Simulation summary

compound & symmetry & functional & elastic bulk modulus [GPa] & G [GPa] & Young modulus [GPa] \\
\hline
NaCu$_{2}$P & #63 & r2SCAN & 59 & 30 & 78 \\
K3As7 & R3m & r2SCAN+rVV10 & 15 & 6 & 16 \\
HgBrCl & #62 & r2SCAN+rVV10 & 16 & 5 & 13 \\
KAgPdF$_{6}$ & #149 & r2SCAN+rVV10 & 29 & 9 & 25 \\
CsAlTiO$_{4}$ & #216 & r2SCAN & 97 & 30 & 82 \\
cubic Na$_{3}$SbSe$_{4}$ & - & r2SCAN+rVV10 & 24 & 6 & 18 \\
PaIr$_{2}$Ga & #194 & r2SCAN & 204 & 55 & 151 \\
KLiBe$_{2}$H$_{6}$ & #5 & r2SCAN & 21 & 15 & 36 \\
Cs$_{2}$MnF$_{4}$ & #139 & r2SCAN+U & 38 & 16 & 42 \\
LuBiCl$_{6}$ & #38 & r2SCAN+rVV10 & 31 & 16 & 41 \\
MnTi6TeO16 & Pmmm & r2SCAN+U & 215 & 108 & 278 \\
Zr$_{8}$Mo$_{4}$O$_{15}$(O$_{2}$)(PO$_{4}$)$_{8}$ & #1 & r2SCAN+U & 75 & 31 & 83 \\